Calculated properties

When an O atom (neighbours In at 2.08 Å (which has 5 O), Zn at 2.10 Å (5 O), In at 2.13 Å (5 O); 2.58 Å from the defect) at an O vacancy (charge +1; the missing O was bonded to 2 In, 1 Ga and 1 Zn; nearest metals Zn at 1.8 Å, In at 2.0 Å, Ga at 2.1 Å, In at 3.1 Å and Ga at 3.6 Å) in amorphous InGaZnO4 generated with a cooling rate of 3 K/ps is calculated with HSE06 on r2SCAN geometries (remark: not checked against measurements; a learned potential made the glass; it may ionize in a larger cell; this form is never the stable one in HSE06), the A_iso(¹⁷O) is -35.0 MHz, the smallest-magnitude principal value of the ¹⁷O hyperfine tensor is -23.9 MHz, the ¹⁷O hyperfine principal value (intermediate in magnitude) is -24.2 MHz and the ¹⁷O hyperfine coupling A_zz (largest-magnitude principal value) is -56.9 MHz.